ωB97M-V/C-PCM//B3LYP-D4 run on aqueous cleavage of the Ga-O bond of Ga(OH)2(H2O)-OIn(OH)2(H2O) (a cluster model of an oxide of In, Ga, Zn or Sn, such as IGZO or ITO) by H2O2 (keeping its O-O bond), microsolvated by 3 extra waters, 1 mol/L etchant, metal binds the entering ligand first (remark: this method missed its lab check; includes the metal's uptake of water; the metal may hold too few waters; forms with a further bridge, which can be much lower, were left out) finished: Gibbs energy of the reactant complex relative to the separated reactants (25 °C) = -47.0 kJ/mol, Gibbs energy of the first transition state relative to the separated reactants (Ga-O forms and H transfer, 25 °C) = -20.5 kJ/mol, Gibbs energy of the intermediate relative to the separated reactants (with the bond whole and a new group other than water on the metal, 25 °C) = -38.2 kJ/mol, Gibbs energy of the second transition state relative to the separated reactants (Ga-O breaks, 25 °C) = -4.1 kJ/mol, Gibbs energy of the product complex relative to the separated reactants (25 °C) = -24.9 kJ/mol
LC-ωPBE-D3(BJ)/SMD//B3LYP-D4 run on the aqueous cleavage of the Si-N bond of Si(NH2)3-NHSiF3 (a cluster model of silicon nitride) by acid hydrolysis with H3O⁺, 3 further explicit waters, etchant at 1 mol/L, associative path (remark: this method missed its lab check) finished: Gibbs energy of the reactant complex relative to the separated reactants (25 °C) = -18.4 kJ/mol, Gibbs energy of the first intermediate relative to the separated reactants (adduct, 25 °C) = -24.7 kJ/mol, Gibbs energy of the second transition state relative to the separated reactants (3 H transfers, 25 °C) = -9.0 kJ/mol, Gibbs energy of the second intermediate relative to the separated reactants (adduct, 25 °C) = -70.4 kJ/mol, Gibbs energy of the third transition state relative to the separated reactants (Si-O forms, 25 °C) = -20.8 kJ/mol, Gibbs energy of the third intermediate relative to the separated reactants (adduct, 25 °C) = -36.8 kJ/mol
ωB97M-V/SMD//B3LYP-D4 run on Ti-O hydrolysis step in acidic wet etching of TiO2 (modeled by the Ti(OH)3-OTi(OH)3 cluster) with aqueous H3O⁺, explicit solvation by 3 extra waters, 1 molar etchant, hydrolytic mechanism (remark: this method missed its lab check; includes the metal's uptake of water; the metal may hold too few waters; forms with a further bridge, which can be much lower, were left out) finished: Gibbs energy of the reactant complex relative to the separated reactants (25 °C) = 4.8 kJ/mol, Gibbs energy of the transition state relative to the separated reactants (Ti-O breaks, 25 °C) = 40.1 kJ/mol, Gibbs energy of the product complex relative to the separated reactants (25 °C) = 31.6 kJ/mol
r²SCAN-D4/SMD//B3LYP-D4 run on aqueous cleavage of the In-O bond of In(OH)2(H2O)-OSn(OH)3 (a cluster model of an oxide of In, Ga, Zn or Sn, such as IGZO or ITO) by water, hydrolyzed in pure water, 3 more waters included explicitly (remark: this method missed its lab check; includes the metal's uptake of water; the metal may hold too few waters; forms with a further bridge, which can be much lower, were left out) finished: Gibbs energy of the reactant complex relative to the separated reactants (25 °C) = -88.0 kJ/mol, Gibbs energy of the transition state relative to the separated reactants (In-O breaks, 25 °C) = -58.4 kJ/mol, Gibbs energy of the product complex relative to the separated reactants (25 °C) = -61.4 kJ/mol
PBE0-D3(BJ)/SMD//B3LYP-D4 run on W–O bond cleavage in WO2(OH)-OWO2OH (a cluster model of WO3) by OH⁻ in aqueous solution, no further explicit waters, etchant at 1 mol/L, hydrolysis (remark: this method missed its lab check; includes the metal's uptake of water; the metal may hold too few waters; with so few waters the separated reactants lie too high, so the etchant seems too reactive; forms with a further bridge, which can be much lower, were left out) finished: Gibbs energy of the reactant complex relative to the separated reactants (25 °C) = -150.2 kJ/mol, Gibbs energy of the transition state relative to the separated reactants (W-O breaks, 25 °C) = -127.0 kJ/mol, Gibbs energy of the product complex relative to the separated reactants (25 °C) = -134.4 kJ/mol
PBE0-D3(BJ)/SMD//B3LYP-D4 run on aqueous cleavage of the Hf-N bond of Hf(NH2)3-NHHf(NH2)3 (a cluster model of a nitrogen-rich nitride of Hf) by HF2⁻, microsolvated by 3 extra waters, 1 mol/L etchant, metal binds the entering ligand first (remark: this method missed its lab check; includes the metal's uptake of water; the metal may hold too few waters; forms with a further bridge, which can be much lower, were left out) finished: Gibbs energy of the reactant complex relative to the separated reactants (25 °C) = -304.5 kJ/mol, Gibbs energy of the first intermediate relative to the separated reactants (with the bond whole and a new group other than water on the metal, 25 °C) = -365.1 kJ/mol, Gibbs energy of the second transition state relative to the separated reactants (Hf-F forms, 25 °C) = -316.3 kJ/mol, Gibbs energy of the second intermediate relative to the separated reactants (with the bond whole and a new group other than water on the metal, 25 °C) = -378.9 kJ/mol, Gibbs energy of the third transition state relative to the separated reactants (H transfer, 25 °C) = -364.7 kJ/mol, Gibbs energy of the third intermediate relative to the separated reactants (with the bond whole and a new group other than water on the metal, 25 °C) = -378.0 kJ/mol
PBE0-D3(BJ)/SMD//B3LYP-D4 run on the aqueous oxidation of the Si-Ge bond of SiH(GeH3)2-GeH3 (a cluster model of SiGe) by H2O2, 3 further explicit waters, etchant at 1 mol/L, one-step oxidation (remark: this method missed its lab check) finished: Gibbs energy of the reactant complex relative to the separated reactants (25 °C) = 28.4 kJ/mol, Gibbs energy of the transition state relative to the separated reactants (Si-O forms, Ge-O forms, Si-Ge breaks, O-O breaks and 3 H transfers, 25 °C) = 125.5 kJ/mol, Gibbs energy of the product complex relative to the separated reactants (25 °C) = -365.7 kJ/mol
r²SCAN-D4/SMD//B3LYP-D4 run on Y-O hydrolysis step in acidic wet etching of Y2O3 (modeled by the Y(OH)2(H2O)-OY(OH)2(H2O) cluster) with aqueous H3O⁺, explicit solvation by 3 extra waters, 1 molar etchant, hydrolytic mechanism (remark: this method missed its lab check; includes the metal's uptake of water; the metal may hold too few waters; forms with a further bridge, which can be much lower, were left out) finished: Gibbs energy of the reactant complex relative to the separated reactants (25 °C) = -120.0 kJ/mol, Gibbs energy of the transition state relative to the separated reactants (Y-O breaks, 25 °C) = -72.9 kJ/mol, Gibbs energy of the product complex relative to the separated reactants (25 °C) = -86.6 kJ/mol
ωB97M-V/SMD//B3LYP-D4 run on the aqueous cleavage of the Si-C bond of Si(OH)3-C2H5 (a cluster model of a low-k film, as made or after a plasma) by OH⁻, 3 further explicit waters, etchant at 1 mol/L, associative path (remark: this method missed its lab check) finished: Gibbs energy of the reactant complex relative to the separated reactants (25 °C) = -1.8 kJ/mol, Gibbs energy of the first transition state relative to the separated reactants (Si-O forms, 25 °C) = 49.7 kJ/mol, Gibbs energy of the intermediate relative to the separated reactants (adduct, 25 °C) = 37.5 kJ/mol, Gibbs energy of the second transition state relative to the separated reactants (Si-C breaks and H transfer, 25 °C) = 135.6 kJ/mol, Gibbs energy of the product complex relative to the separated reactants (25 °C) = -102.0 kJ/mol
DLPNO-CCSD(T)/CBS//B3LYP-D4 plus ωB97M-V/SMD solvation run on Si-Si cleavage reaction between F⁻(aq) and the SiH2(OH)-SiF3 cluster model of silicon, 3 additional explicit H₂O, etchant at 1 mol L⁻¹, associative reaction path (remark: this method missed its lab check) finished: Gibbs energy of the reactant complex relative to the separated reactants (25 °C) = 21.9 kJ/mol, Gibbs energy of the first transition state relative to the separated reactants (Si-F forms, 25 °C) = 36.5 kJ/mol, Gibbs energy of the first intermediate relative to the separated reactants (adduct, 25 °C) = 4.1 kJ/mol, Gibbs energy of the second transition state relative to the separated reactants (Si-Si breaks, 25 °C) = 15.1 kJ/mol, Gibbs energy of the second intermediate relative to the separated reactants (with the bond broken and a new group on the center, 25 °C) = 4.5 kJ/mol, Gibbs energy of the third intermediate relative to the separated reactants (with the bond broken and a new group on the center, 25 °C) = 13.3 kJ/mol
r²SCAN-D4/SMD//B3LYP-D4 run on breaking of the germanium-hydrogen bond in Ge(SiH3)F2-H (a molecular model of SiGe) by the F⁻ ion in water, 3 additional explicit H₂O, etchant at 1 mol L⁻¹, associative reaction path (remark: this method missed its lab check) finished: Gibbs energy of the reactant complex relative to the separated reactants (25 °C) = 31.8 kJ/mol, Gibbs energy of the intermediate relative to the separated reactants (adduct, 25 °C) = 2.1 kJ/mol, Gibbs energy of the second transition state relative to the separated reactants (Ge-O forms, Ge-H breaks and 3 H transfers, 25 °C) = 105.0 kJ/mol, Gibbs energy of the product complex relative to the separated reactants (25 °C) = -36.1 kJ/mol
PBE0-D3(BJ)/SMD//B3LYP-D4 run on Si–N bond cleavage by HF together with H3O⁺ in the silicon nitride cluster model Si(NH2)2F-NH2 in aqueous solution, associative reaction path, 1 M etchant as a preformed complex, 3 added explicit waters (remark: this method missed its lab check) finished: Gibbs energy of the reactant complex relative to the separated reactants (25 °C) = -22.6 kJ/mol, Gibbs energy of the first transition state relative to the separated reactants (Si-F forms and 3 H transfers, 25 °C) = -8.1 kJ/mol, Gibbs energy of the first intermediate relative to the separated reactants (adduct, 25 °C) = -108.8 kJ/mol, Gibbs energy of the second intermediate relative to the separated reactants (adduct, 25 °C) = -107.5 kJ/mol, Gibbs energy of the second transition state relative to the separated reactants (Si-O forms, 25 °C) = -74.2 kJ/mol, Gibbs energy of the third intermediate relative to the separated reactants (adduct, 25 °C) = -107.1 kJ/mol
ωB97M-V/SMD//B3LYP-D4 run on HF-mediated Si–N bond cleavage in the SiF3-NHSiH3 cluster model of SiN_x in water, 3 additional explicit H₂O, etchant at 1 mol L⁻¹, associative reaction path (remark: this method missed its lab check) finished: Gibbs energy of the reactant complex relative to the separated reactants (25 °C) = 28.3 kJ/mol, Gibbs energy of the first transition state relative to the separated reactants (Si-F forms and 2 H transfers, 25 °C) = 33.0 kJ/mol, Gibbs energy of the first intermediate relative to the separated reactants (adduct, 25 °C) = -0.8 kJ/mol, Gibbs energy of the second transition state relative to the separated reactants (2 H transfers, 25 °C) = 2.1 kJ/mol, Gibbs energy of the second intermediate relative to the separated reactants (adduct, 25 °C) = -24.0 kJ/mol, Gibbs energy of the third transition state relative to the separated reactants (Si-O forms, 25 °C) = -12.8 kJ/mol
r²SCAN-D4/SMD//B3LYP-D4 run on aqueous cleavage of the B-O bond of B(OH)2-OSi(OH)3 (a cluster model of borosilicate glass) by water (helped by NH4⁺), 3 additional explicit H₂O, etchant at 1 mol L⁻¹, associative reaction path (remark: this method missed its lab check) finished: Gibbs energy of the reactant complex relative to the separated reactants (25 °C) = 11.0 kJ/mol, Gibbs energy of the first transition state relative to the separated reactants (B-O forms, 25 °C) = 41.0 kJ/mol, Gibbs energy of the first intermediate relative to the separated reactants (adduct, 25 °C) = 32.1 kJ/mol, Gibbs energy of the second intermediate relative to the separated reactants (adduct, 25 °C) = 42.5 kJ/mol, Gibbs energy of the third transition state relative to the separated reactants (B-O breaks and H transfer, 25 °C) = 51.6 kJ/mol, Gibbs energy of the product complex relative to the separated reactants (25 °C) = 13.0 kJ/mol
ωB97M-V/C-PCM//B3LYP-D4 run on aqueous B-O scission with HF as the etching species (B(OH)2-OB(OH)2 cluster for B2O3), 3 additional explicit H₂O, etchant at 1 mol L⁻¹, associative reaction path (remark: this method missed its lab check) finished: Gibbs energy of the reactant complex relative to the separated reactants (25 °C) = 24.8 kJ/mol, Gibbs energy of the first transition state relative to the separated reactants (B-F forms and H transfer, 25 °C) = 51.4 kJ/mol, Gibbs energy of the first intermediate relative to the separated reactants (adduct, 25 °C) = 25.7 kJ/mol, Gibbs energy of the second intermediate relative to the separated reactants (adduct, 25 °C) = 34.9 kJ/mol, Gibbs energy of the third transition state relative to the separated reactants (B-O breaks, 25 °C) = 32.5 kJ/mol, Gibbs energy of the product complex relative to the separated reactants (25 °C) = 14.9 kJ/mol
r²SCAN-D4/SMD//B3LYP-D4 run on Si–O bond-breaking reaction of H3PO4 with the aluminum silicate cluster Si(OH)3-OAl(OH)2(H2O) in water, 3 additional explicit H₂O, etchant at 1 mol L⁻¹, associative reaction path (remark: this method missed its lab check; includes the metal's uptake of water; the metal may hold too few waters; forms with a further bridge, which can be much lower, were left out) finished: Gibbs energy of the reactant complex relative to the separated reactants (25 °C) = -26.2 kJ/mol, Gibbs energy of the first transition state relative to the separated reactants (Si-O forms and 2 H transfers, 25 °C) = 28.4 kJ/mol, Gibbs energy of the first intermediate relative to the separated reactants (adduct, 25 °C) = 16.7 kJ/mol, Gibbs energy of the second transition state relative to the separated reactants (H transfer, 25 °C) = 23.6 kJ/mol, Gibbs energy of the second intermediate relative to the separated reactants (adduct, 25 °C) = 21.8 kJ/mol, Gibbs energy of the third transition state relative to the separated reactants (Si-O breaks and 2 H transfers, 25 °C) = 29.3 kJ/mol